Computed values

compound	symmetry	method	result
Al3GaO8Zn2	R-3m	PW91	computed widest gap near the Fermi level 3.675 eV; computed gap between filled and empty levels 3.675 eV
AsAu2Na4Sb	Amm2	optB88-vdW	volume 24 Å³ per atom